DFT results

At the DFT-PBEsol level, CsCl-type MnPd (+0.5% biaxial strain in the (001) plane) shows a density ρ of 9.547 g/cm^3, a mean nearest-neighbour distance of 2.632 Å, a d_min(Mn–first shell) of 2.632 Å, a first-shell Mn bond distance (max.) of 2.632 Å and a perpendicular strain ε_⊥ along the (001) normal of -2.062 %.
According to DFT-PBEsol, LaYCo4Cu4As4 [Pm] has a density ρ of 8.361 g/cm^3, a mean nearest-neighbour distance of 2.460 Å, a lattice parameter a of 7.256 Å, a b-axis length of 3.761 Å, a lattice parameter c of 7.404 Å and an interaxial angle β in the conventional cell of 90.55 degrees.
According to DFT-PBEsol, cubic Cs₂AgYCl₆ [Fm3̄m] (+1.5% uniaxial strain along [001]) has a density ρ of 3.780 g/cm^3, a mean nearest-neighbour distance of 2.835 Å, a d_min(Cl–first shell) of 2.604 Å, a first-shell Cl bond distance (max.) of 2.748 Å and a mean transverse strain ε_trans of -0.458 %.
At the DFT-PBEsol level, rhombohedral YScAl₂N₄ [R3̄m] shows a density ρ of 4.813 g/cm^3, a mean nearest-neighbour distance of 2.164 Å, a lattice parameter a of 3.103 Å, a lattice parameter c of 60.53 Å and a mean distance d_avg of the 6 nearest atoms from the Al site of 2.120 Å.